When the (100) surface of Ga5Co2Ba [Immm] (thickness t = 8.1 Å) is calculated with r²SCAN (remark: doubtful), the density of states within about 0.2 eV of the Fermi energy is 0.622 states/eV per atom.